Relaxed structures from a DFT study of an O vacancy near the interface of amorphous La2O3 on amorphous HfO2

They can include metastable forms and reference structures, such as a clean host or a free molecule. Learned potentials proposed many of the starting structures, and made any amorphous part.

A periodic cell (Hf80La72O267, charge -2), relaxed in HSE06:
419
Lattice="11 11 0 -11 11 0 0 0 24.8596" pbc="T T T"
La -9.095 9.235 0.028
La 1.888 9.18 0.101
La 1.224 4.68 0.278
O 4.283 6.085 0.308
La 1.163 15.718 0.271
O 4.395 17.175 0.297
Hf -1.36 18.198 0.323
Hf -1.352 7.108 0.352
O -2.714 13.198 0.356
O 8.245 13.187 0.373
La 7.592 10.622 0.845
O 0.555 7.365 0.889
La -3.409 10.533 0.889
O -10.407 10.84 0.868
O 0.664 10.873 0.886
O 0.55 18.433 0.879
La 4.373 12.949 1.081
La -6.577 12.953 1.107
O -2.156 8.522 1.444
O -2.239 19.574 1.418
O 0.313 3.029 1.474
La -3.42 4.346 1.459
O 0.298 14.067 1.492
La -3.342 15.347 1.452
O -5.105 8.585 1.561
O -1.533 5.639 1.739
O -1.499 16.705 1.72
O 5.703 8.189 1.794
O -8.155 8.673 2.007
O 2.788 8.662 2.072
O 5.994 11.551 2.244
O -4.954 11.587 2.273
O -7.193 14.771 2.398
O 3.816 14.762 2.401
La 4.099 5.983 2.823
La 4.038 16.954 2.839
La 0.793 0.797 2.952
La 0.785 11.771 2.988
O -4.62 5.716 3.058
O -7.72 11.839 3.147
O -4.575 16.619 3.079
La 4.545 9.749 3.224
La -6.445 9.776 3.191
O 3.257 11.832 3.152
La 0.809 7.938 3.345
La 0.819 18.972 3.292
La -3.292 7.698 3.409
La -3.309 18.676 3.399
O -2.868 3.459 3.54
O -1.47 11.169 3.473
O 9.55 11.237 3.494
O -2.777 14.453 3.529
La -0.371 4.252 3.668
O 1.59 5.851 3.738
La -0.351 15.275 3.67
O 1.609 16.874 3.693
La -3.398 12.244 4.005
La 7.565 12.224 4.005
O -1.25 18.877 4.447
O 1.018 2.587 4.521
O -1.266 7.854 4.475
O -4.414 9.358 4.502
O 6.595 9.369 4.499
O -9.886 10.015 4.455
O 1.099 10.004 4.495
O 1.013 13.587 4.527
La 3.494 13.741 4.544
La -7.505 13.775 4.535
O 4.304 4.96 5.037
O -7.136 8.211 4.98
O 3.859 8.237 5.027
O 4.281 15.942 5.029
La -4.402 4.525 5.234
La -4.382 15.518 5.234
O -5.189 13.281 5.265
O 5.797 13.271 5.275
La -1.111 10.062 5.69
La 9.893 10.074 5.654
O -0.935 4.363 5.844
O -3.674 6.649 5.811
O -3.673 17.658 5.804
O -0.915 15.387 5.853
La 2.654 10.444 6.236
La -8.336 10.464 6.199
O 8.41 11.843 6.175
O -2.555 11.863 6.188
La 2.629 6.384 6.338
La 2.621 17.4 6.329
O 0.688 7.602 6.538
La -5.313 8.252 6.506
La 5.703 8.26 6.522
O 0.684 18.61 6.541
La -1.389 6.544 6.619
La -1.39 17.566 6.614
O -8.139 12.929 6.733
O 2.853 12.929 6.746
La 0.548 2.631 6.897
La 0.539 13.646 6.898
O -5.92 10.468 7.112
O 5.076 10.464 7.13
O -10.406 10.861 7.145
O 0.584 10.841 7.185
La -4.433 12.237 7.407
La 6.562 12.238 7.417
O 1.701 4.523 7.642
O 1.706 15.532 7.64
O -1.863 8.793 7.667
O -1.863 19.813 7.66
O -7.957 8.743 7.808
O 3.039 8.729 7.845
O 4.302 5.833 7.922
O 4.304 16.845 7.895
O -4.549 14.507 8.021
O 6.462 14.521 8.006
La -7.085 14.498 8.288
La 3.919 14.509 8.276
La 0.643 8.832 8.542
La 0.649 19.868 8.522
O -1.368 5.923 8.905
O -1.376 16.926 8.897
O -5.095 8.163 9.081
O 5.918 8.164 9.086
O 0.507 2.365 9.315
La -6.657 9.982 9.349
O 0.494 13.384 9.311
La 4.342 9.97 9.369
O -3.56 11.26 9.506
O 7.441 11.283 9.524
La -3.261 4.786 9.595
O -6.542 12.363 9.58
O 4.452 12.359 9.584
La -3.286 15.806 9.588
La -2.957 8.985 9.674
La 8.052 9.003 9.669
La 0.582 4.91 9.911
La 0.586 15.938 9.887
La 3.97 6.637 9.991
O 1.703 7.089 10.018
O -8.907 10.329 10.017
O 2.086 10.329 10.03
La 3.975 17.649 9.969
O 1.705 18.102 9.991
La -1.286 12.002 10.191
La 9.717 12.016 10.228
O 2.892 4.06 10.369
O -0.764 9.631 10.372
O 2.896 15.064 10.353
O -0.753 20.636 10.37
O -1.844 3.372 10.583
O -1.909 14.344 10.557
La -8.867 12.436 10.724
La 2.135 12.447 10.692
O 5.906 15.069 11.148
O -5.109 15.105 11.153
La -4.876 12.809 11.303
La 6.118 12.771 11.324
O -7.08 8.58 11.55
O 3.925 8.591 11.565
O -3.153 5.94 11.749
O -3.15 16.95 11.746
La 1.326 8.848 11.768
La 1.326 19.844 11.756
O -2.656 12.171 12.125
O 0.084 1.356 12.211
O 8.343 12.189 12.156
O 0.086 12.346 12.195
O 4.436 5.917 12.344
O -3.352 9.523 12.323
O 7.657 9.554 12.32
O 4.436 16.903 12.311
O 0.939 4.67 12.409
O -0.209 7.13 12.372
O -7.157 12.689 12.374
O 3.825 12.674 12.383
O 0.922 15.658 12.386
O -0.208 18.122 12.351
La 3.145 14.952 12.749
La 3.159 3.959 12.769
Hf -4.63 5.141 12.832
La -1.386 3.225 12.913
La -1.4 14.231 12.867
Hf -4.62 16.169 12.853
La -2.328 7.663 13.11
La -2.326 18.689 13.088
O -8.972 10.729 13.19
O 2.023 10.709 13.237
Hf -6.757 7.701 13.318
Hf 4.247 7.72 13.338
O -3.804 14.311 13.351
O 7.207 14.316 13.38
O 2.236 18.459 13.545
O 2.24 7.482 13.56
Hf -2.976 10.967 13.615
O -4.984 11.775 13.579
O 6.012 11.774 13.603
O -4.763 7.182 13.674
O 6.241 7.218 13.677
Hf 8.041 10.972 13.654
Hf 0.74 6.176 13.815
Hf 0.725 17.162 13.797
Hf -7.149 11.38 13.988
Hf 3.852 11.387 14.012
Hf 0.401 0.567 14.143
O -1.15 9.882 14.118
O 9.868 9.871 14.1
Hf 0.394 11.574 14.117
O -6.59 9.448 14.39
O 4.394 9.455 14.433
O -1.435 12.511 14.527
O -5.785 15.38 14.489
O 5.2 15.374 14.464
O -1.416 1.496 14.557
O 1.336 2.271 14.612
O 1.321 13.265 14.607
O -0.403 4.576 14.714
O -0.426 15.552 14.692
O -3.12 16.816 14.794
O 2.396 5.04 14.874
O -3.089 5.842 14.855
O 2.378 16.007 14.856
O -0.683 7.25 15.028
Hf -4.723 13.461 14.956
Hf 6.288 13.455 14.978
O -0.706 18.226 15.006
O -6.802 12.986 15.075
O 4.2 12.985 15.096
O 7.637 8.991 15.416
O -6.546 7.063 15.459
O 4.47 7.062 15.48
O -3.344 8.95 15.453
Hf -4.453 7.112 15.749
O -3.521 11.76 15.656
O 7.477 11.78 15.68
Hf 6.59 7.145 15.756
O -8.28 10.869 15.868
O 2.721 10.879 15.928
Hf 1.146 3.707 15.951
Hf 1.112 14.699 15.953
O -2.938 3.314 16.09
Hf 4.139 4.925 16.144
Hf -1.28 8.934 16.064
O -2.944 14.306 16.053
Hf 4.112 15.871 16.116
Hf -1.622 16.453 16.118
Hf -1.282 19.94 16.07
Hf -1.591 5.432 16.169
O -0.018 11.009 16.177
O -0.016 21.963 16.165
Hf -7.05 9.119 16.389
Hf 3.954 9.11 16.431
O -5.874 11.014 16.476
O 5.116 11.018 16.515
Hf -1.732 12.443 16.643
Hf 9.266 12.463 16.74
O 0.397 16.636 16.846
O 2.928 3.449 16.86
O 0.421 5.674 16.881
O -5.54 14.027 16.87
O 5.432 14.049 16.875
O 2.888 14.41 16.852
Hf -4.173 10.251 17.047
O -2.376 18.181 16.988
O -0.321 2.966 17.126
O -2.278 7.189 17.067
Hf 6.829 10.263 17.078
O -5.083 5.583 17.191
O 2.223 8.38 17.188
O -5.25 8.453 17.202
O 5.758 8.46 17.211
Hf -7.238 12.519 17.159
Hf 3.768 12.519 17.197
O -0.314 13.872 17.155
O -5.051 16.593 17.24
O 2.254 19.365 17.16
O 8.828 10.411 17.398
O -2.174 10.451 17.427
Hf -9.58 10.311 17.541
Hf 1.448 10.346 17.564
O 3.332 17.019 17.615
O 3.377 6.068 17.668
O -0.161 8.956 17.743
O -0.123 19.843 17.704
Hf -3.885 14.667 17.859
Hf 7.092 14.666 17.89
O -9.157 12.386 17.974
O -2.253 15.893 18.018
O -2.251 4.888 18.06
O 1.846 12.367 18.066
O -7.522 10.332 18.227
O -3.082 12.822 18.199
O 7.811 12.796 18.218
Hf 1.446 6.59 18.308
O 3.484 10.306 18.297
Hf 1.402 17.613 18.257
O -0.929 1.104 18.84
O 1.431 4.499 19
Hf -6.192 6.264 18.954
Hf 4.865 6.297 19.03
O -4.781 10.313 18.986
O 6.232 10.294 19.019
O 1.425 15.489 18.991
Hf 0.591 2.603 19.134
O -6.416 12.685 19.148
Hf -2.134 6.535 19.184
O -2.548 8.52 19.224
O -0.886 12.038 19.177
O 4.621 12.679 19.154
Hf 0.567 13.632 19.17
Hf -2.119 17.515 19.199
O -2.525 19.466 19.158
Hf -1.155 10.005 19.333
Hf 9.806 10.056 19.353
O -10.066 10.34 19.509
O -4.178 6.547 19.61
O -0.158 6.956 19.644
O 0.925 10.282 19.576
O -0.143 17.82 19.591
O 4.454 15.564 19.826
O -4.131 17.502 19.781
O 4.461 4.579 19.858
Hf -6.584 10.777 19.945
O -3.98 14.405 19.856
O 7.025 14.483 19.87
Hf 4.485 10.781 19.991
O 2.702 17.645 20.049
O 2.724 6.642 20.088
O -6.246 7.962 20.063
O 4.828 7.955 20.195
Hf -4.337 8.635 20.157
O -1.009 3.241 20.319
Hf 6.799 8.686 20.253
Hf -2.569 12.85 20.349
O -1.079 14.307 20.306
Hf 8.527 12.809 20.374
O 1.737 2.579 20.821
Hf 2.431 4.663 20.818
O -2.547 10.738 20.795
O 1.709 13.616 20.844
Hf -5.748 13.84 20.783
Hf 5.291 13.846 20.78
Hf 2.437 15.684 20.798
O -7.937 9.683 21.097
O -0.642 19.885 21.08
O 3.152 9.662 21.202
O -1.95 5.847 21.288
O -0.674 9.117 21.252
O -1.925 16.887 21.32
O -5.32 9.937 21.406
Hf -9.912 10.004 21.433
O 0.638 5.21 21.489
Hf 1.22 9.946 21.481
O 5.739 10.006 21.493
O 0.656 16.18 21.53
O -4.304 12.679 21.64
O 6.773 12.666 21.573
O -6.884 12.05 21.676
O 4.113 12.082 21.675
Hf -7.435 7.703 21.814
O -3.438 7.945 21.801
Hf -0.189 7.02 21.924
Hf 3.598 7.639 21.88
Hf -0.14 18.003 21.941
O 7.62 8.034 21.977
O -7.277 14.488 22.025
O 3.73 14.522 22.011
Hf -0.903 4.061 22.274
Hf 8.843 9.65 22.326
Hf -0.918 15.049 22.26
O -4.886 15.23 22.306
O 6.12 15.219 22.32
O -1.938 2.268 22.426
O 1.507 8.111 22.411
O -1.929 13.207 22.405
O 1.543 19.155 22.396
Hf -3.655 5.946 22.518
Hf -2.424 9.559 22.539
Hf -3.656 16.986 22.508
O 2.98 5.814 22.577
O 2.991 16.875 22.557
O -5.622 6.682 22.695
O 1.073 11.455 22.675
O 5.365 6.664 22.759
O -9.838 11.375 22.829
Hf -8.513 12.982 22.826
Hf 2.483 13.024 22.798
Hf -5.996 10.726 23.136
Hf 4.925 10.664 23.195
O 0.637 3.118 23.347
O -1.293 8.071 23.378
O 0.613 14.144 23.369
O -2.626 15.414 23.417
O -1.082 19.238 23.407
O -2.614 4.425 23.457
Hf -3.753 13.588 23.48
Hf 7.238 13.571 23.471
Hf 4.494 4.743 23.606
O -6.908 8.836 23.629
Hf 4.491 15.783 23.602
O -0.379 5.741 23.662
O 3.971 8.735 23.676
O -0.434 16.77 23.675
O -4.314 9.445 23.829
O 8.865 10.866 23.823
O -1.923 10.737 23.968
O 5.988 12.059 24.149
O 6.333 9.479 24.182
O -7.588 11.585 24.179
O 3.304 11.586 24.158
O -4.919 11.995 24.209
O 3.071 3.352 24.375
O 3.054 14.412 24.364
La -0.561 1.429 24.511
O -3.598 6.647 24.457
O -3.593 17.649 24.472
Hf -5.348 7.748 24.636
La -0.533 12.455 24.568
Hf 5.599 7.68 24.735
O -5.134 14.645 24.784
O 5.84 14.664 24.78
